Formula, Space group, Theory, Result
cubic Mo2MgO4, #227, "HSE06, on the structure from r2SCAN+U", electronic permittivity 4.92
pyrochlore lanthanum hafnate, -, r2SCAN, "electronic permittivity 4.30; lowest optical vibration 52 cm⁻¹; highest vibration at Γ, with the longitudinal shift 758 cm⁻¹"
orthorhombic zinc metasilicate pyroxene, -, r2SCANh, "electronic permittivity 2.96; lowest optical vibration at Γ 44 cm⁻¹; highest vibration at Γ, with the longitudinal shift 1152 cm⁻¹"
rhombohedral Lu4Ba3O9, #146, r2SCAN, "electronic permittivity 4.01; lowest optical vibration at Γ 34 cm⁻¹; highest vibration at Γ, with the longitudinal shift 685 cm⁻¹; lowest polar vibration 34 cm⁻¹; static birefringence 2.27"